| formula | symmetry | case | method | remark | E_surf [J m-2] |
|---|---|---|---|---|---|
| Cd1 Mn1 S2 | R3m | (112̄0) facet, 8.2 Å thick | PET-OMat-S (machine-learned potential) | not the ground state | 0.39 |